Simulation summary

Crystal  Space group  Case  Theory  Calculated minimum direct band gap [eV]
rhombohedral rubidium hexafluorobromate(V) (RbBrF6)  #166  on the lattice of KBrF6  DD-RSH-CAM  7.928
monoclinic BaSrZnB2O6  #8  -  HISS  6.667